Simulation summary

Calculations on a substitutional tungsten impurity at the hafnium site adjacent to a hydrogen interstitial defect in monoclinic HfO$_2$ [P2$_1$/c, #14] (charge -1, spin 1, about C1 symmetry, nucleus: O with 2 Hf at 2.02 to 2.10 Å, 1 W at 2.04 Å and 1 H at 2.13 Å, 2.04 Å from the atom with the most spin) with DD-PBE0 on HSE06 geometries yield a Fermi contact hyperfine coupling a$_{iso}$ of ¹⁷O of 2.21 MHz, a ¹⁷O anisotropic hfi parameter (A∥ − a)/2 of -2.46 MHz, a ¹⁷O nuclear quadrupole coupling e²Qq/h of -2.99 MHz and an integrated spin magnetization in the atom's Voronoi volume of 0.057 electrons.

Calculations on a substitutional calcium impurity at the aluminum site adjacent to a substitutional chlorine impurity at the oxygen site in α-Al$_2$O$_3$ [R$\bar{3}$c, #167] (charge +1, spin 1/2, about C1 symmetry, nucleus: O with 4 Al at 1.84 to 1.98 Å, 2.76 Å from the atom with the most spin) with r2SCAN on HSE06 geometries (remark: in a test radical the isotropic part was over 25% off the all-electron value) yield a Fermi contact hyperfine coupling a$_{iso}$ of ¹⁷O of -5.27 MHz and a ¹⁷O anisotropic hfi parameter (A∥ − a)/2 of -5.39 MHz.

Calculations on Sc on Zr's site next to interstitial H in monoclinic ZrO2 [P21/c] (charge +1, spin 1/2, about C1 symmetry, nucleus: O with 3 Zr at 2.06 to 2.17 Å, 2.8 Å from the atom with the most spin) with HSE (remark: a lower, rearranged state exists) yield a Fermi contact hyperfine coupling a$_{iso}$ of ¹⁷O of -3.81 MHz, a ¹⁷O anisotropic hfi parameter (A∥ − a)/2 of -4.54 MHz, a ¹⁷O nuclear quadrupole coupling e²Qq/h of 0.61 MHz, a η of 0.51, an integrated spin magnetization in the atom's Voronoi volume of 0.025 electrons and a s-projected spin magnetization within the atom's PAW sphere of 0.001 electrons.